r2SCAN+rVV10 with HSE06 band edges gives Er on Cd's site in zinc-blende CdTe (F-43m) (with chemical potentials relative to the elements of 0 eV for Er and 0 eV for Cd) (remark: the guest's 4f shell is frozen; not checked against measurements) a formation energy in the +1 charge state with the Fermi level at the valence band maximum of -2.55 eV and a defect formation enthalpy with the Fermi energy at midgap of -1.76 eV.
DFT-HSE06 gives C on O's site next to Sn on Ga's site in β-Ga2O3 (C2/m) (charge 0, spin 1/2, on the Ga site with 6 O at a mean 2.00 Å and the O site with 3 Ga at a mean 1.87 Å, about Cs symmetry, nucleus: Ga with 3 O at 1.86 to 1.89 Å and 1 C at 1.87 Å, 1.87 Å from the atom with the most spin, mean of 2 alike) (remark: this charge is never the stable one; the isotropic part lacks core polarization) a ⁶⁹Ga isotropic hyperfine coupling of -170 MHz and an anisotropic part (A∥ − a_iso)/2 of the ⁶⁹Ga hyperfine interaction of 5.71 MHz.
r2SCAN-D4//ωB97X-D3(BJ) predicts that the reactant complex of the gas-phase ligand exchange Sn(N(CH3)2)4 + AlCl3 → Sn(N(CH3)2)3Cl + Al(N(CH3)2)Cl2 (singlet) (remark: not checked against measurements) has a ΔH_298 with respect to the isolated reactants of -183.5 kJ/mol.
LAK on r2SCAN geometries predicts that an O atom (bonded to 3 In; 2.72 Å from the defect) at interstitial H (charge -1; as a hydroxyl; nearest metals Zn at 2.4 Å, In at 2.7 Å, In at 2.8 Å, In at 2.8 Å and Ga at 3.4 Å) in amorphous 4:2:3 indium-gallium-zinc oxide (remark: such values missed their lab check; a learned potential made the glass; it may ionize in a larger cell; metals trap two of the electrons, and in HSE06 such forms are almost never as stable as charge +1; includes a lasting rearrangement of the glass) has an electric quadrupole coupling constant C_Q of the O-17 nucleus of 5.65 MHz.
HSE06 on r2SCAN geometries gives an O atom (bonded to 1 In and 2 Ga at 1.83 to 2.16 Å) (the higher in coupling of 2 such) in a-In-Ga-O (cation ratio In:Ga = 1:1) (defect-free, quenched sample 6) (remark: such values missed their lab check; a learned potential made the glass) an electric quadrupole coupling constant C_Q of the O-17 nucleus of 5.89 MHz.
r2SCAN on r2SCAN+rVV10 geometries gives an M-phase (P21/c) Hf0.5Zr0.5O2 (110) film with 8 layers of metal ions and vacuum on both sides (Hf and Zr in alternate planes, with 1 HF taken up on each face per 38 Å² cell) (remark: not checked against measurements) a surface energy per unit area (mean of both faces, relative to the crystal and free HF at 0 K) of 0.53 J m-2, a relative energy ΔE taking the bulk m-phase (P21/c) and isolated HF at 0 K as zero of 159.4 meV per cation, a relative energy of the parent bulk polymorph, referenced to bulk monoclinic P21/c of 0.3 meV per cation and a mean HF uptake energy per molecule, relative to the adsorbate-free film (negative if downhill) of -2.484 eV.
r2SCAN-D4/SMD//B3LYP-D4 gives wet-chemical oxidation of the Ge-Ge bond in the germanium model cluster Ge(OH)3-GeH3 by aqueous H2O2 containing NH3 (3 further explicit waters, etchant at 1 mol/L, its parts already together, multistep oxidation) (remark: this method missed its lab check; ωB97M-V's barriers for Ge and SiGe are far above those from measured etch rates) an activation free energy at 25 °C (largest rise from the reactants or any earlier minimum) of 47.2 kJ/mol and a log10 k (Eyring, per bond, k in s⁻¹, 25 °C, 1 M preassociated etchant) of 4.5.
PBEsol on r2SCAN geometries gives Mg_Zr in a-Cu50Zr50 (mean over sites) (remark: not checked against measurements; a learned potential made the glass; only 1 site gave a value; sites were chosen for an easy hop of the host's atom) a binding energy with an adjacent zirconium vacancy, positive when binding is favorable of -0.07 eV and an E_m into a neighbouring V_Zr of 0.36 eV.
PBE0-D3(BJ)//ωB97X-D3(BJ) gives the protonolysis reaction IrCl3 + (CH3)2NNH2 → Ir(CH3N(CH3)NH)Cl2 + HCl in the gas phase (remark: the same calculation in ωB97M-V missed its lab check on activation energies; strong spin-orbit coupling is left out) an enthalpic barrier at 298 K from infinitely separated reactants along the triplet reaction path of -75.2 kJ/mol.
harmonic transition-state theory on RPBE//rev-vdW-DF2 predicts that the reaction Al(N(CH3)2)2(dmap)* → Al(N(CH3)2)(dmap)* + N(CH3)2* on Al-terminated Ni2Al3(10-11) (dmap: 1-dimethylamino-2-propoxide) (remark: the barrier may be far too high, as the path may not begin at the reactant's lowest pose) has a log10 of the forward rate constant in s⁻¹ at 200 °C of -0.3, a log10 of the forward rate constant in s⁻¹ at 300 °C of 1.9, a log10 of the forward rate constant in s⁻¹ at 400 °C of 3.5, a base-10 logarithm of the per-site reverse rate constant in s⁻¹ at 300 °C and unit coverages of -3.7 and a log10 γ at 300 °C, γ = reaction probability per gas-surface collision of -9.8.
DFT-r2SCAN predicts that He bound to the O vacancy in tetragonal IrO2 (iridium oxide) (P4_2/mnm) (He next to 5 O and 2 Ir) has a closest He-O contact of 1.98 Å, a closest He-Ir contact of 2.23 Å and a He offset from the closest perfect-lattice O position (a vacancy) of 1.52 Å.
ωB97M-V//ωB97X-D3(BJ) predicts that gaseous WCl5(NMe3) (name: pentachloro(trimethylamine)tungsten) has a tungsten 5d content of the orbital vacated by vertical electron removal of 64 %, a chlorine 3p content of the orbital vacated by vertical electron removal of 33 % and an rms radius of the orbital vacated by ionization without geometry relaxation of 1.7 Å.